Computed values

Q: What does HSE06 give for Y6Al3S14 (P3)?
A: The highest S on-site moment magnitude within atom-centered spheres is 0.18 μ_B.

Q: What does r2SCAN give for Mo2Co3Ir3 (Pm)?
A: The single-crystal elastic constant C46 is -3.4 GPa.

Q: What does r2SCAN give for Hf2Ti2C3 (C2/m)?
A: The single-crystal elastic constant C11 is 368 GPa, the single-crystal elastic constant C12 is 102 GPa, the single-crystal elastic constant C13 is 95.1 GPa, the single-crystal elastic constant C22 is 441 GPa, the single-crystal elastic constant C23 is 86.7 GPa and the single-crystal elastic constant C33 is 385 GPa.

Task: estimate the r2SCAN result for SrPdSn6 (Amm2).
Answer: ΔEf -0.23 eV/atom